Calculated properties

monoclinic HfPt₄S₄Se₆ (Cm) by rVV10 -> ΔHf -0.6 eV per atom
Cs2PdTe2 (Immm) by PET-OMAD-S (machine-learned potential) (remark: without LO-TO splitting) -> highest optical phonon frequency at Γ 198 cm⁻¹
argutite (GeO₂) by r2SCAN+rVV10 -> calculated largest spacing between adjacent energy levels near the Fermi level 2.576 eV, calculated energy gap between occupied and unoccupied states 2.576 eV [experiment: band gap = 4.6 eV (rutile)]
Zn2OSe (I-42d), (110) surface, 3.6 Å film by SG4 -> ionisation energy 6.0 eV
MgNi5AsP (C2/c) by PBEsol -> ΔHf -0.4 eV per atom
orthorhombic MnPd₃PtZn₃ (Pmmm) by r2SCAN+rVV10 -> D(E) averaged from about 0.4 eV below to about 0.4 eV above EF 0.237 states/eV per atom, electron spin polarization in an energy window around EF -15.14 %, largest local spin magnetic moment μ_spin 4.194 μB, E_mix (ref. MnPd₄Zn₃ and MnPt₄Zn₃, both Pmmm) -13.81 meV atom⁻¹
monoclinic Sc₅Al₃ (C2/m), Ge_Al center (next to 12 Sc), 1 in every 12 substituted by PBEsol (remark: doubtful: it relaxed to a cell whose proportions differ from the given one's by over 8%) -> substitution energy E_sub -0.8 eV
orthorhombic Ti₅VRh₆ (Immm) by HSE06 (remark: doubtful: it includes the strain energy of another functional's geometry) -> ΔHf -0.9 eV per atom